fluorite CoSi2 Σ11 (113)[1-10] symmetric tilt boundary with C replacing Si, 1.07 solutes per nm² of boundary by r2SCAN -> shortest C-Si distance 1.88 Å, shortest C-Co distance 2.13 Å, expansion normal to the boundary, relative to the clean one -0.06 Å